Within RPBE//rev-vdW-DF2, the reaction RuCl2(CO)3(g) + H2(g) → Ru(s) + 3 CO(g) + 2 HCl(g) (remark: this method missed its lab check, putting depositions too far uphill) is found to have an E_elec(products) − E_elec(reactants) of 2.06 eV, a Gibbs free energy of reaction at 200 °C and 1 bar partial pressure of each gas of -0.10 eV, a Gibbs free energy of reaction at 300 °C and 1 bar partial pressure of each gas of -0.52 eV and a Gibbs free energy of reaction at 400 °C and 1 bar partial pressure of each gas of -0.92 eV.
the reaction MoBr4(g) + 2 BH3(g) → Mo(s) + 2 BHBr2(g) + 2 H2(g) was studied in rev-vdW-DF2 (remark: this method missed its lab check, putting depositions too far uphill), where its E_elec(products) − E_elec(reactants) equals -2.30 eV, its Gibbs free energy of reaction at 200 °C and 1 bar partial pressure of each gas equals -2.81 eV, its Gibbs free energy of reaction at 300 °C and 1 bar partial pressure of each gas equals -2.90 eV and its Gibbs free energy of reaction at 400 °C and 1 bar partial pressure of each gas equals -2.98 eV.
the reaction Ir(CH2CHCHCH2)Cp(g) + 9 HCOOH(g) → Ir(s) + 18 CO(g) + 29/2 H2(g) was studied in rev-vdW-DF2 (remark: this method missed its lab check, putting depositions too far uphill), where its E_elec(products) − E_elec(reactants) equals 20.42 eV, its Gibbs free energy of reaction at 200 °C and 1 bar partial pressure of each gas equals 1.77 eV, its Gibbs free energy of reaction at 300 °C and 1 bar partial pressure of each gas equals -1.34 eV and its Gibbs free energy of reaction at 400 °C and 1 bar partial pressure of each gas equals -4.47 eV.
the reaction Rh(acac)3(g) + 9 HCHO(g) → Rh(s) + 9/2 C2H4(g) + 15 CO(g) + 21/2 H2(g) (acac: acetylacetonate) was studied in rev-vdW-DF2 (remark: this method missed its lab check, putting depositions too far uphill), where its E_elec(products) − E_elec(reactants) equals 14.12 eV, its Gibbs free energy of reaction at 200 °C and 1 bar partial pressure of each gas equals -2.14 eV, its Gibbs free energy of reaction at 300 °C and 1 bar partial pressure of each gas equals -4.98 eV and its Gibbs free energy of reaction at 400 °C and 1 bar partial pressure of each gas equals -7.81 eV.